First-principles data

1. tetragonal Fe$_{4}$Co$_{2}$PdNi (space group P4mm), uniaxial [110] strain of -1%: DFT (PBEsol) magnetic moment 1.91 μB per atom
2. tetragonal NiPd$_{2}$Fe (space group P4/mmm), biaxial ε$_{∥}$ = -1%, (001) plane: DFT-LDA magnetic moment 1.11 μB per atom
3. rhombohedral ZrMnZn$_{3}$Hg (space group R3m), uniaxial [0001] strain of +1.6%: MVS magnetic moment 0.31 μB per atom
4. monoclinic Mn$_{3}$FeB$_{3}$C (space group Pm), ε$_{biax}$ = +2.4% in the (001) plane, all other strains zero: DFT (r2SCAN) magnetic moment 1.12 μB per atom
5. rhombohedral Ag$_{3}$Mn$_{3}$VS$_{8}$ (space group R$\bar{3}$m), constrained to the Ag$_{3}$Mn$_{3}$VSe$_{8}$ lattice: DFT (r2SCAN) magnetic moment 0.87 μB per atom
6. tetragonal Fe$_{2}$Pt$_{2}$PdNi (space group P4mm): DFT (r2SCAN) magnetic moment 1.35 μB per atom
7. tetragonal Cd$_{2}$FeO$_{3}$Cl (space group P4/nmm): SCAN magnetic moment 0.68 μB per atom
8. FePb2TaO6 (space group I4/m): DFT (PBEsol) (remark: not the ground state) magnetic moment 0.50 μB per atom
9. orthorhombic Co$_{3}$Fe (space group Pmmn): DFT (PBEsol) magnetic moment 1.77 μB per atom
10. tetragonal FeSbO$_{4}$ (space group I4$_{1}$md), FM ordering: mBEEF magnetic moment 0.50 μB per atom
11. hexagonal Y$_{3}$FeIn$_{5}$ (space group P$\bar{6}$2m): SOGGA (remark: not the ground state) magnetic moment 0.17 μB per atom
12. tetragonal MgScTi$_{4}$Co$_{6}$ (space group I4/mmm), under 10 GPa pressure: DFT (r2SCAN) magnetic moment 0.26 μB per atom
13. hexagonal CrMoPt$_{6}$ (space group P$\bar{6}$m2): hybrid DFT (HSE06) magnetic moment 0.54 μB per atom
14. CuCl$_{2}$, sheet, -1.2% in-plane uniaxial strain perpendicular to the shortest lattice vector: DFT (r2SCAN) (remark: doubtful) magnetic moment 0.33 μB per atom
15. tetragonal Ti$_{2}$Fe$_{2}$Rh$_{2}$SiAl (space group P$\bar{4}$m2): PBEsol+SOC magnetic moment 0.12 μB per atom
16. Co2NiAl (space group Fm-3m), +1.6% uniaxial strain along [111]: BEEF-vdW magnetic moment 0.67 μB per atom